Computed values

Within r²SCAN, Pb2EuAtF5 (P4/nmm, #129) is found to have a net magnetization of 0.78 μB per atom.
BaY2CuO5 (Pnma) was studied in r2SCAN+U, where its net magnetization equals 0.00 μB per atom.